Simulation summary

Formula & Symmetry & Case & Functional & Work function [eV] \\
\hline
La3Ni2Si3 & Cmcm & (010) surface plane, 10.9 Å thin film & r2SCAN+rVV10 & 3.10 \\